At the DFT-HSE06 level, beta-lanthanum scandium borate shows a HSE06 BTE lattice thermal conductivity κL in the best-conducting direction at 300 K of 3.41 W m-1 K-1 and an increase in lattice thermal conductivity on isotopic purification at 300 K (HSE06) of 1.48 %.

According to DFT-HSE06, orthorhombic NaLiTe [Pnma, #62] has a HSE06 BTE lattice thermal conductivity κL in the best-conducting direction at 300 K of 2.07 W m-1 K-1.

According to DFT-HSE06, tetragonal ordered MgSe0.2S0.8 [I4/mmm, #139] has a HSE06 BTE lattice thermal conductivity κL in the best-conducting direction at 300 K of 7.81 W m-1 K-1.

According to DFT-HSE06, tetragonal zinc aluminum telluride [I-4, #82] has a HSE06 BTE lattice thermal conductivity κL in the best-conducting direction at 300 K of 6.34 W m-1 K-1.

At the DFT-HSE06 level, rhombohedral scandium carbodiimide [R-3c, #167] shows a HSE06 BTE lattice thermal conductivity κL in the best-conducting direction at 300 K of 7.27 W m-1 K-1.

According to DFT-HSE06, Th2S3-type Ti2O3 [Pnma] has a HSE06 BTE lattice thermal conductivity κL in the best-conducting direction at 300 K of 28.05 W m-1 K-1.

According to DFT-HSE06, monoclinic ordered CuGaTe1.5Se0.5 [C2, #5] (temperature: 300) has a HSE06 BTE lattice thermal conductivity κL in the best-conducting direction at 300 K of 8.05 W m-1 K-1, a direction-averaged LTC in the isotopically pure limit at 300 K (phonon BTE at the HSE06 level) of 7.60 W m-1 K-1, a τ_4ph⁻¹/τ_tot⁻¹ for heat-carrying phonons at T = 300 K (HSE06, Boltzmann equation) of 13.5 %, a Λ50 at 300 K (phonon BTE, HSE06) of 126.7 nm, a κph(300 K) along a from HSE06 Boltzmann transport calculations of 7.96 W m-1 K-1 and a lattice thermal conductivity κb at 300 K from HSE06 BTE calculations of 7.11 W m-1 K-1.

At the HSE06+D3 level, tetragonal ordered Cd0.5Zn0.5SnAs2 [I-4, #82] (temperature: 300) shows a HSE06 BTE lattice thermal conductivity κL in the best-conducting direction at 300 K of 11.44 W m-1 K-1, a direction-averaged LTC in the isotopically pure limit at 300 K (phonon BTE at the HSE06 level) of 11.54 W m-1 K-1, a τ_4ph⁻¹/τ_tot⁻¹ for heat-carrying phonons at T = 300 K (HSE06, Boltzmann equation) of 16.9 %, a Λ50 at 300 K (phonon BTE, HSE06) of 284.4 nm, a κph(300 K) along a from HSE06 Boltzmann transport calculations of 11.44 W m-1 K-1 and a lattice thermal conductivity κb at 300 K from HSE06 BTE calculations of 11.44 W m-1 K-1.

At the DFT-HSE06 level, orthorhombic La3AlO6 [Cmc21, #36] (temperature: 300) shows a HSE06 BTE lattice thermal conductivity κL in the best-conducting direction at 300 K of 3.72 W m-1 K-1, a direction-averaged LTC in the isotopically pure limit at 300 K (phonon BTE at the HSE06 level) of 2.67 W m-1 K-1, a τ_4ph⁻¹/τ_tot⁻¹ for heat-carrying phonons at T = 300 K (HSE06, Boltzmann equation) of 8.2 %, a Λ50 at 300 K (phonon BTE, HSE06) of 32.2 nm, a κph(300 K) along a from HSE06 Boltzmann transport calculations of 2.47 W m-1 K-1 and a lattice thermal conductivity κb at 300 K from HSE06 BTE calculations of 1.81 W m-1 K-1.

According to HSE06+D3, AlSe [R3m] (temperature: 300) has a HSE06 BTE lattice thermal conductivity κL in the best-conducting direction at 300 K of 31.26 W m-1 K-1, a direction-averaged LTC in the isotopically pure limit at 300 K (phonon BTE at the HSE06 level) of 24.32 W m-1 K-1, a τ_4ph⁻¹/τ_tot⁻¹ for heat-carrying phonons at T = 300 K (HSE06, Boltzmann equation) of 10.8 %, a Λ50 at 300 K (phonon BTE, HSE06) of 81.7 nm, a κph(300 K) along a from HSE06 Boltzmann transport calculations of 31.26 W m-1 K-1 and a lattice thermal conductivity κb at 300 K from HSE06 BTE calculations of 31.26 W m-1 K-1.

At the DFT-HSE06 level, tetragonal CuAl3As2Se2 [P-4m2, #115] (temperature: 300) shows a HSE06 BTE lattice thermal conductivity κL in the best-conducting direction at 300 K of 11.56 W m-1 K-1, a direction-averaged LTC in the isotopically pure limit at 300 K (phonon BTE at the HSE06 level) of 9.58 W m-1 K-1, a τ_4ph⁻¹/τ_tot⁻¹ for heat-carrying phonons at T = 300 K (HSE06, Boltzmann equation) of 14.0 %, a Λ50 at 300 K (phonon BTE, HSE06) of 103.7 nm, a κph(300 K) along a from HSE06 Boltzmann transport calculations of 11.56 W m-1 K-1 and a lattice thermal conductivity κb at 300 K from HSE06 BTE calculations of 11.56 W m-1 K-1.

According to DFT-HSE06, triclinic AgV2O6 [P-1, #2] (temperature: 300) (remark: without scattering by spins) has a HSE06 BTE lattice thermal conductivity κL in the best-conducting direction at 300 K of 5.93 W m-1 K-1, a direction-averaged LTC in the isotopically pure limit at 300 K (phonon BTE at the HSE06 level) of 3.89 W m-1 K-1, a κph(300 K) along a from HSE06 Boltzmann transport calculations of 5.69 W m-1 K-1, a lattice thermal conductivity κb at 300 K from HSE06 BTE calculations of 3.55 W m-1 K-1 and a lattice thermal conductivity along the c axis at 300 K (BTE, HSE06) of 3.18 W m-1 K-1.

According to DFT-HSE06, ilmenite-type magnesium metastannate [R-3, #148] has a HSE06 BTE lattice thermal conductivity κL in the best-conducting direction at 300 K of 13.22 W m-1 K-1 and an increase in lattice thermal conductivity on isotopic purification at 300 K (HSE06) of 2.27 %.

According to DFT-HSE06, SrPo [Fm-3m] has a HSE06 BTE lattice thermal conductivity κL in the best-conducting direction at 300 K of 5.60 W m-1 K-1.

According to DFT-HSE06, orthorhombic ordered Mg0.5Cd0.25Zn0.25O [Pmn21, #31] (temperature: 300) has a HSE06 BTE lattice thermal conductivity κL in the best-conducting direction at 300 K of 22.35 W m-1 K-1, a direction-averaged LTC in the isotopically pure limit at 300 K (phonon BTE at the HSE06 level) of 18.50 W m-1 K-1, a τ_4ph⁻¹/τ_tot⁻¹ for heat-carrying phonons at T = 300 K (HSE06, Boltzmann equation) of 6.0 %, a Λ50 at 300 K (phonon BTE, HSE06) of 198.5 nm, a κph(300 K) along a from HSE06 Boltzmann transport calculations of 22.35 W m-1 K-1 and a lattice thermal conductivity κb at 300 K from HSE06 BTE calculations of 13.92 W m-1 K-1.

At the DFT-HSE06 level, chalcopyrite silver aluminum telluride shows a HSE06 BTE lattice thermal conductivity κL in the best-conducting direction at 300 K of 2.04 W m-1 K-1.